With rev-vdW-DF2, we obtain for SiH₂Cl₂/NiSi(010) (Ni/Si-terminated, axis convention b < a < c) a minimum bond length from adsorbed-species silicon to surface nickel of 2.26 Å, a minimum bond length from adsorbed-species hydrogen to surface nickel of 1.61 Å, a largest Cl-Si bond length inside the adsorbate of 2.09 Å and a largest Si-H bond length inside the adsorbate of 1.70 Å.